Formula & Symmetry & System & Functional & Result \\
\hline
Ti3Co2Cu & P4/mmm & - & optB86b-vdW & average DOS within approximately ±0.2 eV of the Fermi level 1.204 states/eV per atom; maximum local spin moment 0.000 μ_B \\
Zr$_{3}$Ir(101) & I-42m & 12.5 Å thick film & DFT (PBEsol) & average DOS within approximately ±0.2 eV of the Fermi level 1.216 states/eV per atom \\
Sc$_{2}$SbTe & R3m & - & MS0 & average DOS within approximately ±0.2 eV of the Fermi level 0.644 states/eV per atom; average electron speed at the Fermi level 3.110 10⁵ m/s \\
Ir$_{3}$B$_{2}$(010) & Fdd2 & 9.0 Å thick film & DFT (PBEsol) & average DOS within approximately ±0.2 eV of the Fermi level 0.681 states/eV per atom \\